Compound & Case & Method & Remark & Longitudinal force constant Φ$_{L}$(Pt–Ga) for the 3 Ga atoms nearest to Pt [eV/Å²] & Longitudinal force constant Φ$_{L}$(Pt–As) for the 3 As atoms nearest to Pt [eV/Å²] \\
\hline
zincblende gallium arsenide & Pt in an interstitial position (Pt$_{i}$), zero net charge & r2SCAN & rough, as an atom is too loosely held to be harmonic & 4.8 & 4.4 \\